Computed values

Hf₂GeN₄ in I4̄2d, +2.4% uniaxial strain along [001], other dimensions held; r2SCAN; total (electronic + ionic) dielectric constant: 26.9
BaTa₂O₆ in C2/m; r2SCAN+D3(BJ)-ATM; total (electronic + ionic) dielectric constant: 13.4 [lab value: BaTa2O6 (phase not stated): static permittivity 22 (film)]
BaAu₂HfSe₃S in P1; r2SCAN; total (electronic + ionic) dielectric constant: 12.7
Ag₂ZnGeS₄ in Pc; PBEsol (remark: doubtful); total (electronic + ionic) dielectric constant: 10.1
MgCdSe2 in P-4m2, -0.75% biaxial strain in the (100) plane; PBEsol; total (electronic + ionic) dielectric constant: 8.8
tetragonal SrHfO₃, -0.75% biaxial strain in the (110) plane; r2SCAN; total (electronic + ionic) dielectric constant: 34.0 [lab value: unstrained SrHfO3 (Pnma): static permittivity 19 (approximate value)]
BaSr₃Cl₄I₄ in I4mm, on the lattice of BaSr3Cl4Br4; r2SCAN; total (electronic + ionic) dielectric constant: 6.9
Na₂AlGaSe₄ in I4̄2m; r2SCAN; total (electronic + ionic) dielectric constant: 13.1